DFT results

compound	space group	system	method	relative change in the (110) interplanar spacing [%]
Pb₂TiSnO₆	P4mm	+3.6% biaxial strain in the (110) plane	DFT (PBEsol)	-2.386
TlSe-type InGaSe2	I4/mcm	-1.5% biaxial strain in the (110) plane	r2SCAN meta-GGA	1.278